Compound & Symmetry & Case & Method & Remark & Result \\
\hline
LiF2H & P63/mmc & neutral H interstitial, 32-atom cell, from the pure elements & PET-OMat-S+D3(BJ) (machine-learned potential) & - & defect formation energy 3.0 eV \\
EuSe$_2$ (europium diselenide) & Immm, no. 71 & - & SOGGA & - & density of states within about 0.4 eV of the Fermi level 1.665 states/eV per atom; spin polarisation near the Fermi level 86.33 %; largest spin moment on one atom 6.284 μB \\
(100)-oriented CaMnSb$_2$ surface & P4/nmm, no. 129 & 4.3 Å film & r2SCAN & not the ground state; doubtful & spin polarisation near the Fermi level -18.10 % \\
Zr$_4$NiS$_8$ & C2/m, no. 12 & - & r2SCAN & without LO-TO splitting & top optical phonon 343 cm⁻¹ \\
Pt$_3$Ag$_2$ & - & (0001) film, about 12 Å thick, with Ru for the outermost Pt & HSE12s & doubtful & work function 4.5 eV \\
(010)-oriented MoGaO$_3$ surface & C2/c, no. 15 & 9.1 Å film & PET-OMat-S (machine-learned potential) & not the ground state; doubtful: the cell's symmetry or starting geometry may have kept it from a lower structure & surface energy 1.4 J/m² \\
Hf$_2$Ge & I4/mcm, no. 140 & Ir$_{Hf}$, 1 in 16 & r2SCAN+rVV10 & - & substitution energy 1.4 eV \\
Ta$_3$Ru & Fm$\bar{3}$m, no. 225 & V$_{Ta}^{0}$ (next to 4 Ru and 4 Ta), 32-atom cell, Ru-rich & TM & doubtful: it includes the strain energy of another functional's geometry & defect formation energy 4.1 eV \\
NbIrIn & P$\bar{6}$2m, no. 189 & - & PBEsol & - & density of states within about 0.2 eV of the Fermi level 0.433 states/eV per atom; shear modulus (Hill average) 92.00 GPa; Young's modulus (Hill average) 240.7 GPa; elastic constant C11 354.2 GPa; elastic constant C12 181.8 GPa; elastic constant C13 123.7 GPa \\
SrAgGa$_6$ & P4/mmm, no. 123 & - & r2SCAN & - & density of states within about 0.4 eV of the Fermi level 0.263 states/eV per atom \\
RhBO$_3$ & R$\bar{3}$c, no. 167 & Ru$_{Rh}$, 1 in 8 & AM05 & - & net spin moment of the cell 0.999 μB; largest spin moment on one atom 0.712 μB \\
tetragonal CsAuBr₃ perovskite(100) surface & - & film 7.6 angstroms in thickness & PBEsol & - & surface energy 0.1 J/m² \\